First-principles data

When [Zn(C3H4N2)2(H2O)4]²⁺ = [Zn(C3H4N2)2(OH)(H2O)2]⁺ + H2O + H⁺ (aqueous) (ligand, in any protonation state: pyrazole) is calculated with LC-ωPBE-D3(BJ)/SMD//B3LYP-D4 with no outer waters and a literature proton hydration energy (remark: the same calculation in ωB97M-V/SMD missed its lab check; the method's mean absolute error on like measurements is 4.1 log units), the acid dissociation exponent at 25 °C is 8.0.

We ran DFT (LDA) on HfO2:Ti (Pca2₁, Ti on 6.25% of cation sites) (film orientation (001), biaxial strain 0%, one Hf30Ti2O64 SQS, switching path: uniform, via Pbcm, oxygen through the cation planes) (remark: not checked against measurements) and found that its energy barrier for polarization reversal is 151.7 meV per formula unit, its ΔE between final and initial polarization states, E_final − E_initial, with dopants kept on their original sites is 0.1 meV per formula unit and its c-axis spontaneous polarization, half the polarization change on switching is 67.5 μC cm⁻².

When the band of the rock of CH3 bonded to Si (the lower in wavenumber of 2 such; 3 modes per cell) at the reacting site after the step SiMe3(NMe2) → SiMe3* + NMe2* on Cu(100) (clean) (in-plane cell area of 1.0 nm²) is calculated with r2SCAN+rVV10 (remark: not checked against measurements; the product may have lower forms), the infrared band strength per cell for out-of-plane polarisation is 0.3 km/mol.

We ran RPBE//r2SCAN+rVV10 on the etch step (*O)3SiF + Cl2(g) → (*O)2SiClF + *OCl (Cl2 breaking the Si-O back bond) on amorphous SiO2 with 4.1 F/nm² (initial bond lengths at one Si site: Si–F 1.56 Å, Si–O 1.61, 1.62, 1.63 Å, cell area 1.45 nm²) (remark: r2SCAN+rVV10 missed its lab check on barriers; a lower path may exist; a spin crossing wasn't calculated; one patch of a glass that a learned potential made; one site of one small amorphous model; the surface is metastable, as it has a lower form) and found that its reaction barrier with respect to the adsorbed reactant is 3.10 eV, its energy of the TS referenced to the separated reactants is 3.48 eV, its backward reaction barrier is 3.12 eV and its effective activation energy E_a,eff (largest uphill climb from any state to a later one) is 3.48 eV.

We ran optB88-vdW//rev-vdW-DF2 on HI adsorbed on a silicon-terminated NiSi2(111) slab precovered with 6.9 iodine atoms per nm² (in-plane cell area 1.15 nm²) (remark: the same calculation in rev-vdW-DF2 missed its lab check on clean surfaces; an adsorbed state may be short-lived) and found that its E_ads (negative if bound) is -0.39 eV.

When the Te_Si–Ge_Si pair in Si (charge +1, spin 1/2, about C3v symmetry, nucleus: Si with 4 Si at 2.35 to 2.36 Å, 10.06 Å from the atom with the most spin, mean of 3 alike) is calculated with DFT-HSE06 (remark: probably depends on the cell's size; sensitive to the k-mesh; the isotropic part lacks core polarization), the eigenvalue of A(²⁹Si) closest to zero is -16.1 MHz, the ²⁹Si principal hyperfine coupling constant (intermediate in magnitude) is -16.2 MHz and the ²⁹Si principal hyperfine coupling constant of largest magnitude is -17.0 MHz.

When the recoil ejection of HfBr from the surface of hydroxylated monoclinic HfO2(001), with 7.6 bridging OH per nm², then modified (OH replaced by Br: 5.7 per nm²) (Hf at z_top − 2.67 Å (z_top = highest atom), HfBr kicked as one unit along the outward normal with its shared ligands, bonded to the surface via 4 Hf-O, 1 Hf-Br and 1 Br-Hf, A = 1.06 nm², T = 0 K) is calculated with r2SCAN molecular dynamics (remark: not checked against measurements; it's so stretched that it may come apart), the outward E_kin of HfBr2O after escape (estimate for 26.53 eV recoil) is 9.78 eV.

We ran RPBE//r2SCAN+rVV10 on the removal of one surface atom as GeF(g) on initially unpassivated, dimerized germanium (100) in the buckled p(2×2) structure, after adsorbing 3.1 fluorine atoms per nm² (surface area of 1.28 nm² per cell) (remark: not checked against measurements; an upper bound) and found that its lowest removal energy found among the sites, with any ligands supplied by the surface is 3.30 eV.

When an In atom (with a share of the trapped electrons; neighbours O at 2.13, 2.13, 2.28 and 2.31 Å; nearest metal In at 2.91 Å; 1.91 Å from the defect) at an O vacancy with one H 3.4 Å away (charge -1; as H on metal; the missing O was bonded to 2 In, 1 Ga and 1 Zn; the metals nearest to the vacant site are In at 1.9 Å, In at 1.9 Å, In at 2.5 Å, Zn at 2.5 Å and Ga at 3.3 Å) in amorphous In-Ga-Zn oxide (In:Ga:Zn = 3:1:1) is calculated with LAK on r2SCAN geometries (remark: such values missed their lab check, which had only other elements; a learned potential made the glass; metals trap two of the electrons, and in HSE06 such forms are almost never as stable as charge +1), the ¹¹⁵In quadrupolar coupling constant C_Q is -329 MHz and the EFG tensor asymmetry is 0.52.

When the Σ9 (221) symmetric tilt grain boundary about the [1-10] axis in fcc Ag (uniaxial tensile strain along the GB normal, no Poisson contraction, 0 K, 80-site bicrystal, narrowest width 5.8 Å, GB separation 14 Å, cutoff energy 450 eV) is calculated with DFT-PBEsol (remark: not checked against measurements; a rearranged structure's, as it gave way in part first, so it may depend much on the loading steps; usually a few % past an instability), the peak normal stress σ_max in an ab initio tensile test is 9.8 GPa.

We ran harmonic transition-state theory on RPBE//rev-vdW-DF2 on the reaction Ru(tmm)(CO)3* → Ru(CO)3* + tmm* on Al-terminated RuAl(100) precovered with 5.0 C2H5 per nm² (1.61 nm² cell, tmm: trimethylenemethane) (remark: DFT didn't follow the whole path; may be too fast, as any rise to the separated fragments isn't counted; the reactant is unbound in this method, so this means little) and found that its 200 °C forward rate constant, log10(k/s⁻¹) is -31.6, its 300 °C forward rate constant, log10(k/s⁻¹) is -24.3 and its 400 °C forward rate constant, log10(k/s⁻¹) is -19.2.

We ran harmonic transition-state theory on RPBE//rev-vdW-DF2 on the reaction chd* → cyclo[CH2CHCHCHCHCH]* + H* on Rh(111) precovered with 11.9 H per nm² (1.01 nm² cell, chd: 1,3-cyclohexadiene) (remark: may be too fast, as any rise to the separated fragments isn't counted) and found that its 200 °C forward rate constant, log10(k/s⁻¹) is 7.3, its 300 °C forward rate constant, log10(k/s⁻¹) is 8.2 and its 400 °C forward rate constant, log10(k/s⁻¹) is 8.9.

We ran rev-vdW-DF2 on the reaction C2* → 2 C* on Ru/Si-terminated CsCl-type RuSi(110) precovered with 12.3 Si per nm² (0.97 nm² cell) (remark: not checked against measurements; the surface itself rearranges) and found that its ΔE_rxn (species adsorbed separately) is 0.08 eV.

We ran HISS on Os on Ti's site in rutile TiO2 (P42/mnm) (net spin 1 μB at charge +3 and 2 μB at charge +2) (remark: depends on the cell's size; such values missed their lab check) and found that its Franck–Condon shift d_FC in charge state +3, from the geometry of charge state +2 is 0.88 eV, its S (q = +3, from the q = +2 geometry) is 17, its ħω_eff, charge state q = +3, along the +3/+2 configuration coordinate is 45 meV, its Franck–Condon shift d_FC in charge state +2, from the geometry of charge state +3 is 0.85 eV, its S (q = +2, from the q = +3 geometry) is 16 and its ħω_eff, charge state q = +2, along the +3/+2 configuration coordinate is 45 meV.

When HCHO* → CH2* + O* on Ru(0001) already carrying 5.9 × 10¹⁴ CH3/cm² (in-plane cell area 1.02 nm²) is calculated with harmonic transition-state theory on optB88-vdW//rev-vdW-DF2 (remark: the same calculation in rev-vdW-DF2 missed its lab check on clean surfaces' barriers; any barrier to entering the layer is left out), the log10(s_r) at 300 °C, with s_r the reactive sticking coefficient without blocking by the layer is -0.2.

We ran r2SCAN+rVV10 on orthorhombic Pca2_1 Hf0.5Zr0.5O2 doped with Si on 6.25% of the cation sites, with uncompensated vacancies on 1.56% of the O sites (zero stress, single Hf15Zr15Si2O63 SQS, homogeneous polarization switching via the tetragonal phase) (remark: not checked against measurements; the tetragonal structure is distorted) and found that its energy barrier for polarization reversal is 45.0 meV per formula unit, its ΔE between final and initial polarization states, E_final − E_initial, with dopants kept on their original sites is 33.5 meV per formula unit and its c-axis spontaneous polarization, half the polarization change on switching is 43.2 μC cm⁻².

We ran DFT-r2SCAN on Mn interstitial migration in HfB2 (No. 191) (remark: not checked against measurements) and found that its migration energy in the (001) plane is 1.89 eV, its 3D migration barrier is 2.18 eV, its energy of the true interstitial relative to the lowest-energy configuration, in which it occupies a host site is 1.32 eV and its activation energy for migration as a true interstitial, with no stop on a host atom's site is 0.57 eV.

When the transition state for the protolysis reaction AlCl3 + CH3C(O)OH → Al(CH3C(O)O)Cl2 + HCl in the gas phase (on the S = 0 spin surface) is calculated with ωB97X-D3(BJ), the length of the developing hydrogen–chlorine bond is 1.29 Å and the MBO(H···Cl) for the bond being formed is 0.92.

When the Pb_Zr defect in zircon (ZrSiO4) is calculated with DD-RSH-CAM (remark: this charge state isn't settled), the nearest-neighbor Pb-O distance (charge state +2) is 2.08 Å, the magnitude of the Pb displacement from its lattice site for defect charge +2 is 0.27 Å, the nearest-neighbor Pb-O distance (charge state +1) is 2.09 Å, the magnitude of the Pb displacement from its lattice site for defect charge +1 is 0.15 Å, the nearest-neighbor Pb-O distance (charge state 0) is 2.16 Å and the magnitude of the Pb displacement from its lattice site for defect charge 0 is 0.00 Å.

We ran HSE06 on r2SCAN geometries on an O atom (bonded to 3 In and 1 Zn; 2.92 Å from the defect) at an O vacancy holding two H (charge +2; as one H on metal and a hydroxyl; the missing O was bonded to 2 In and 2 Zn; nearest metals Zn at 1.9 Å, In at 2.1 Å, Zn at 2.6 Å, In at 3.0 Å and In at 3.6 Å) in amorphous indium-zinc oxide (1:1 In:Zn) (remark: such values missed their lab check; a learned potential made the glass) and found that its C_Q (e²qQ/h) of ¹⁷O is -3.66 MHz.

We ran rev-vdW-DF2 on an ordered monolayer of C6H6O (R-OH → RO* + H*, R = phenyl, H* on a surface anion) on bare GaN(10-10) (remark: this kind of calculation missed its lab check) and found that its most favourable monolayer density in terms of energy per molecule (of 2.43, 3.04 and 4.06) is 3.04 molecules/nm².

We ran DFT-HSE06 on the Ti_Hf–Al_Hf pair in ordered Hf0.5Zr0.5O2 (No. 7) (polar orthorhombic phase, Hf and Zr in alternate (001) planes, charge -2, spin 1/2, about C1 symmetry, nucleus: Ti with 6 O at 1.98 to 2.19 Å, part of the defect and with the most spin) (remark: transition-metal guests' couplings missed their lab check; much of the isotropic part may be the PAW potential's error; the orbital term is left out, and may be large) and found that its smallest-magnitude principal value of the ⁴⁷Ti hyperfine tensor is 14.8 MHz, its intermediate-magnitude principal value of the ⁴⁷Ti hyperfine tensor is 37.1 MHz, its ⁴⁷Ti hyperfine matrix eigenvalue with the largest absolute value is 74.9 MHz and its core spin-polarisation contribution to the ⁴⁷Ti Fermi contact term is 61.2 MHz.

When the aqueous cleavage of the Hf-O bond of Hf(OH)F2-OHf(OH)3 (a cluster model of HfO2) by HF with H3O⁺ (3 further explicit waters, etchant at 1 mol/L, its parts already together, a path on which the metal first binds the new group) is calculated with r2SCAN-D4/SMD//B3LYP-D4 (remark: this method missed its lab check; the change with temperature is unreliable; the metal has fewer neighbors than in many solids, so may react far more easily than its film; the metal may hold too few waters; ωB97M-V's barriers on metals are below measured ones; forms with a further bridge, which can be much lower, were left out), the log₁₀(k_TST/s⁻¹) per bond (80 °C, [preassociated etchant] = 1 M) is 4.4.

When a single Si adatom on clean InAs(110) is calculated with r2SCAN+rVV10 (remark: not checked against measurements; a lower site may have been missed; one such structure, met by chance), the E_ad from the free atom, after surface incorporation or rearrangement is -3.700 eV.

We ran HISS on the H_i–C_O pair in alpha-Al2O3 (No. 167) (N↑ − N↓ equivalent to 0 μB at q = +3 and 1 μB at q = +2, higher-lying local minimum at q = +2) (remark: it has rearranged away from the named sites; one charge is never the lowest (negative U); such values missed their lab check) and found that its Franck–Condon shift d_FC in charge state +3, from the geometry of charge state +2 is 3.37 eV and its Franck–Condon shift d_FC in charge state +2, from the geometry of charge state +3 is 4.40 eV.

When Ru on Mg's site in MgZnO2 (Pmc21) (an ordered alloy, with the pure elements as reservoirs) is calculated with rev-vdW-DF2 with HSE06 band edges (remark: not checked against measurements), the formation energy with the Fermi level at midgap is 6.17 eV and the energetically most favorable charge state, Fermi level halfway between VBM and CBM is 2 e.

We ran DFT-r2SCAN on an In atom (bonded to 6 O; 2.72 Å from the defect) at an O vacancy (charge +2; the missing O was bonded to 2 In and 2 Zn; nearest metals Zn at 1.8 Å, In at 2.6 Å, Zn at 2.6 Å, In at 2.7 Å and In at 3.4 Å) in a-In–Ga–Zn–O with cation ratio In:Ga:Zn = 2:1:3 (remark: not checked against measurements; a learned potential made the glass; includes a lasting rearrangement of the glass; without the cell's charged background, about 0.2 eV higher per unit of positive charge; with the core hole its sign may differ) and found that its initial-state ΔBE(In 1s) vs. the In mean in the defect-free film is 0.06 eV and its ΔE_B(In 1s, initial state) with respect to the same site in the defect-free cell is 0.17 eV.

When an In atom (bonded to 6 O; 2.75 Å from the defect) at interstitial H (charge +1; as a hydroxyl; nearest metals Zn at 2.2 Å, Zn at 2.5 Å, In at 2.7 Å, In at 2.8 Å and Zn at 2.8 Å) in amorphous indium-zinc oxide (1:3 In:Zn) is calculated with DFT-r2SCAN (remark: such values missed their lab check, which had only other elements; a learned potential made the glass), the ¹¹⁵In quadrupolar coupling constant C_Q is 113 MHz and the EFG tensor asymmetry is 0.85.

When the Li_Al–C_N pair in AlN (charge 0, spin 1/2, about Cs symmetry, nucleus: C with 1 N at 1.55 Å and 4 Al at 1.90 to 2.27 Å, part of the defect and with the most spin) is calculated with r2SCAN on HSE06 geometries (remark: this charge is never the stable one; in a test radical the isotropic part was over 25% off the all-electron value), the carbon-13 contact hyperfine coupling is 104 MHz and the anisotropic ¹³C HFC A_aniso (A∥ = A_iso + 2A_aniso) is 57.0 MHz.

We ran LC-ωPBE-D3(BJ)/SMD//B3LYP-D4 on HF-induced splitting of InCl2(H2O)-NHIn(OH)2(H2O) (InN model cluster) at its In–N bond with H3O⁺ as co-reactant under aqueous conditions (pathway with the new ligand coordinating to the metal first, 3 additional explicit waters, preformed etchant complex at 1 mol/L) (remark: this method missed its lab check; a structure keeps a stray imaginary mode; includes the metal's uptake of water; the metal may hold too few waters; forms with a further bridge, which can be much lower, were left out) and found that its Gibbs free energy of the product complex relative to the separated reactants at 25 °C is -126.8 kJ/mol.

When interstitial H near the interface of amorphous HfO2 on monolayer WSe2 (0.4 Å into the monolayer WSe2 from interface 2, bonded to 1 O at charge +1, bonded to 2 Hf at charge -1) is calculated with HSE06+D3(BJ) (remark: one site in one model; one charge is only metastable; this method missed its lab check; includes rebonding), the ε_vert(0 → +1) − E_VBM(monolayer WSe2) is 0.29 eV, the reorganisation energy released in charge state +1 after vertical charge transition from 0 is 3.25 eV and the mass-weighted distortion ΔQ (+1/0) is 10.7 amu^½ Å.

When gaseous FeEt(CO)2 (name: dicarbonyl(ethyl)iron) is calculated with ωB97M-V//ωB97X-D3(BJ) (remark: not checked against measurements; spin-contaminated), the adiabatic electron affinity (AEA) for forming the rearranged anion is 1.11 eV.